Relaxed structures from a DFT study of Y on Hf's site next to interstitial Li in HfO2 (P21/c)

They can include metastable forms, forms that only their symmetry keeps from distorting, and reference structures, such as a clean host or a free molecule. Many lattices were held, and may come from another functional. Learned potentials proposed many of the starting structures, and made any amorphous part.

A supercell with the defect (47 Hf, 1 Li, 96 O and 1 Y atoms, charge -1, net moment 1 μB), relaxed in HSE06:
145
Lattice="-4.2489 10.3633 -5.2169 4.2489 10.3633 5.2169 11.0918 -5.1816 -5.2374" pbc="T T T"
Hf 7.573 5.548 -8.763
O 5.945 6.532 -7.791
O 6.618 3.855 -7.707
O 6.641 9.093 -7.69
O 8.459 0.88 -7.047
O 3.297 5.982 -6.979
O 8.431 6.047 -6.957
O 8.49 11.253 -7.04
Hf 5.056 4.958 -6.701
Hf 5.071 10.154 -6.748
Hf 7.294 2.388 -6.318
Hf 2.199 7.537 -6.294
Hf 7.261 7.593 -6.299
O 9.018 3.466 -6.051
O 9.021 -1.718 -6.037
O 3.894 3.421 -6.006
O -1.187 8.643 -6.03
O 3.913 8.626 -6.028
O 9.004 8.651 -6.029
O 10.84 1.298 -5.359
O 10.838 6.446 -5.362
Li -2.063 10.124 -5.391
O 0.671 11.596 -5.356
O 10.849 11.629 -5.358
O 10.722 -3.964 -5.268
O 5.741 1.259 -5.349
O 0.618 6.429 -5.328
O 5.717 6.432 -5.27
O 5.758 11.629 -5.343
O 6.21 3.925 -5.1
O 1.114 9.096 -5.13
O 6.201 9.12 -5.095
O 8.051 1.739 -4.436
O 2.922 6.92 -4.399
O 8.028 6.932 -4.395
O -2.058 11.915 -4.429
O 2.956 12.082 -4.421
O 8.058 12.103 -4.417
Hf 9.773 2.82 -4.162
Hf 9.758 7.987 -4.153
Hf -0.474 13.145 -4.153
Hf 9.782 13.196 -4.151
Hf 9.806 -2.386 -4.12
Hf 4.641 2.805 -4.135
Hf -0.469 7.996 -4.124
Hf 4.65 7.985 -4.126
Hf 4.668 13.17 -4.145
Hf 6.91 0.214 -3.729
Hf 11.966 0.227 -3.704
Hf 1.741 5.394 -3.694
Hf 6.873 5.408 -3.692
Hf 11.987 5.399 -3.716
Hf 1.767 10.581 -3.704
Hf 6.881 10.589 -3.7
Hf 11.972 10.577 -3.715
Hf 6.885 15.761 -3.698
O 8.607 -0.84 -3.424
O 3.475 4.321 -3.42
O 8.601 4.327 -3.436
O -1.666 9.515 -3.445
O 3.478 9.499 -3.416
O 8.6 9.515 -3.434
O 3.491 14.672 -3.42
O 8.591 14.676 -3.41
O 5.32 1.322 -2.747
O 10.418 1.363 -2.734
O 0.181 6.546 -2.719
O 5.313 6.531 -2.703
O 10.422 6.517 -2.745
O 0.209 11.689 -2.721
O 5.309 11.691 -2.736
O 10.411 11.71 -2.744
O 5.294 16.869 -2.734
O 0.599 3.931 -2.586
O 5.846 -1.37 -2.54
O 5.786 3.844 -2.505
O 10.911 3.855 -2.516
O 0.668 9.037 -2.512
O 5.787 9.033 -2.496
O 10.893 9.029 -2.519
O 0.665 14.206 -2.5
O 5.785 14.188 -2.51
O 2.532 0.69 -1.79
O 7.603 0.87 -1.82
O 2.489 6.044 -1.806
O 7.61 6.033 -1.801
O 12.724 6.048 -1.827
O 2.509 11.238 -1.816
O 7.606 11.217 -1.799
O 2.509 16.405 -1.813
Hf 4.343 -0.229 -1.613
Hf -0.912 10.156 -1.552
Hf -0.92 4.979 -1.526
Hf 4.233 4.975 -1.524
Hf 9.344 4.97 -1.546
Hf 4.221 10.148 -1.53
Hf 9.337 10.147 -1.542
Hf -0.907 15.313 -1.536
Hf 4.233 15.321 -1.536
Y 1.309 2.42 -1.099
Hf 6.454 2.393 -1.083
Hf 11.566 2.385 -1.095
Hf 1.322 7.559 -1.091
Hf 6.443 7.555 -1.086
Hf 11.575 7.561 -1.092
Hf 1.322 12.736 -1.092
Hf 6.427 12.726 -1.083
Hf 1.317 17.879 -1.096
O 3.163 3.476 -0.783
O 8.187 3.451 -0.822
O 13.294 3.471 -0.806
O 3.047 8.642 -0.806
O 8.176 8.617 -0.844
O 3.042 13.825 -0.809
O 4.873 6.433 -0.105
O 9.988 6.433 -0.138
O 4.876 11.611 -0.13
O 5.424 3.92 0.122
O 10.482 3.933 0.098
O 0.183 4.01 0.136
O 0.237 9.125 0.097
O 5.357 9.095 0.112
O 10.474 9.114 0.079
O 0.227 14.294 0.102
O 5.357 14.28 0.086
O 0.319 19.518 0.103
O 2.066 6.897 0.794
O 7.188 6.897 0.792
O 12.265 6.921 0.813
O 2.059 12.081 0.79
O 7.164 12.084 0.838
O 2.072 17.254 0.791
Hf 8.926 7.959 1.044
Hf 3.779 7.982 1.083
Hf 3.779 13.172 1.075
Hf 6.015 5.383 1.516
Hf 6.023 10.545 1.532
O 7.782 9.475 1.749
O 2.581 4.276 1.813
O 2.6 9.476 1.809
O 2.556 14.654 1.805
O 4.414 11.646 2.439
O 4.439 6.497 2.492
O 4.924 8.997 2.715
Hf 3.364 10.163 3.697
